Simulation summary

An In atom (bonded to 6 O; 3.32 Å from the defect) at interstitial H (charge +1; as a hydroxyl; nearest metals In at 2.6 Å, Ga at 2.7 Å, In at 2.7 Å, In at 3.3 Å and In at 3.4 Å) in a-InGaZnO (In:Ga:Zn = 10:1:1) was studied in r2SCAN meta-GGA (remark: not checked against measurements; a learned potential made the glass; includes a lasting rearrangement of the glass; without the cell's charged background, about 0.2 eV higher per unit of positive charge; with the core hole its sign may differ), where its initial-state indium 1s core-electron binding energy minus its mean value in the film without defects equals 0.17 eV and its In 1s binding energy shift without final-state effects, relative to the same atom in the absence of the defect equals 0.12 eV. An O atom (bonded to 1 Ga and 2 Zn at 1.84 to 1.96 Å) in a-InGaZnO (In:Ga:Zn = 2:1:3) (quenched structure 7, no defects) was studied in r2SCAN meta-GGA (remark: such values missed their lab check; a learned potential made the glass), where its ¹⁷O QCC (C_Q) equals 4.47 MHz and its asymmetry η$_Q$ of the quadrupole coupling tensor equals 0.64. The aluminum–oxygen complex (Al$_\text{Ge}$–O$_\text{i}$) in diamond-cubic Ge [Fd$\bar{3}$m, #227] (at the measured lattice, charge -1, Cs symmetry, local vibrational mode: the 2nd highest of 4) was studied in HSE06 hybrid DFT, where its harmonic vibrational frequency (64-site supercell, single k-point) equals 531 1/cm. Within RPBE//rev-vdW-DF2, the reaction SiCl4* → SiCl3* + Cl* on Si-terminated CoSi2(111) precovered with 5.4 Co per nm² (1.12 nm² cell) (remark: the program warned about an electronic state; the saddle is mainly another motion than the bond's breaking) is found to have an apparent activation energy relative to the gas-phase reactant of 0.43 eV. The etch step (*O)3Si(OH) + HF(g) + HF(g) → (*O)2SiF(OH) + *OH + HF(g) (HF breaking the Si-O back bond, with a second HF as the proton's relay) on amorphous SiO$_2$ with an OH coverage of 4.1 nm⁻² (initial d(Si–O) = 1.59, 1.61, 1.64, 1.65 Å at one Si site, 1.45 nm² supercell) was studied in ωB97M-V//r2SCAN+rVV10 (remark: r2SCAN+rVV10 missed its lab check on barriers; a higher saddle may lie on the way; one patch of a glass that a learned potential made; one site of one small amorphous model; the saddle covers only part of the step; the surface is metastable, as it has a lower form), where its activation energy from the adsorbed state equals 1.30 eV. A Ga atom (bonded to 4 O; 3.34 Å from the defect) at an O vacancy holding one H (charge +1; as H on metal; the missing O was bonded to 1 Ga and 3 Zn; nearest metals Ga at 1.8 Å, Zn at 2.3 Å, Zn at 2.4 Å, Zn at 2.5 Å and Zn at 3.6 Å) in amorphous Ga-Zn oxide (Ga:Zn = 1:2) was studied in r2SCAN meta-GGA (remark: not checked against measurements; a learned potential made the glass; without the cell's charged background, about 0.2 eV higher per unit of positive charge; with the core hole its sign may differ), where its initial-state gallium 1s core-electron binding energy minus its mean value in the film without defects equals 0.20 eV and its Ga 1s binding energy shift without final-state effects, relative to the same atom in the absence of the defect equals -0.10 eV. orthorhombic MgZnO$_2$ (Pmc2₁) doped with Nb at 3.12% of the Zn sites, i.e. 6.6×10²⁰ Nb per cm³ (ordered alloy, periodic dopants in charge state q = 0, undoped lattice parameters from r2SCAN, w/o SOC) was studied in r2SCAN meta-GGA (remark: not checked against measurements), where its impurity potential seen by electrons 0.78 eV from E$_C$ at a crystal momentum transfer of 0.56 Å⁻¹ (rms matrix element × V$_{cell}$) equals 62 eV Å³. Tin diffusion via vacancies in TiB$_2$ [P6/mmm, #191] (substitutional on the Ti site, paired with V_Ti) was studied in r2SCAN meta-GGA (remark: not checked against measurements; an upper bound; activation energies built on it missed their lab check), where its migration energy in the (001) plane equals 5.77 eV, its upper bound on the migration barrier for three-dimensional diffusion equals 8.96 eV and its E$_{saddle}$,max (solute hops) − E$_{min}$ (solute–vacancy pair) equals 1.15 eV. Within r2SCAN+rVV10, MoO$_2$Cl$_2$ adsorbed on H-terminated 4H-SiC(000$\bar{1}$), with one H on each top C atom (undissociated, 1.02 molecules/nm²) (remark: not checked against measurements; the gap nearly closes, so it's sensitive to the cell and method) is found to have an adsorption energy (negative if bound) of -0.37 eV. Within HSE06 on r2SCAN geometries, an In atom (bonded to 6 O; to 4 O without the defect; 2.60 Å from the defect) at interstitial H (charge +1; as a hydroxyl; nearest metals Zn at 2.4 Å, Zn at 2.5 Å, In at 2.6 Å, In at 2.9 Å and Zn at 2.9 Å) in indium zinc oxide (amorphous, 1 In per 3 Zn) (remark: such values missed their lab check, which had only other elements; a learned potential made the glass; includes a lasting rearrangement of the glass) is found to have a ¹¹⁵In C_Q of -231 MHz. Within PBE0-D3(BJ)//ωB97X-D3(BJ), the gas-phase protolysis Ta(CH3)3Cl2 + HCl → Ta(CH3)2Cl3 + CH4 (remark: the same calculation in ωB97M-V missed its lab check on transition metals' reaction enthalpies) is found to have a 298 K reaction enthalpy of -155.4 kJ/mol. Within LDA on r2SCAN+rVV10 geometries, a free-standing (111) slab of polar orthorhombic (Pca21) ZrO$_2$ with 6 cation layers (polar axis c, with 1 × (OH⁻ added on the positive face and H⁺ added on the negative face), doped with 1 Ge for Zr per 46 Å² cell, dopants in the outermost cation layer at the polarization's positive face) (remark: not checked against measurements) is found to have a Ge solution energy with rutile GeO$_2$ as reactant and monoclinic ZrO$_2$ as product of 0.431 eV per Ge.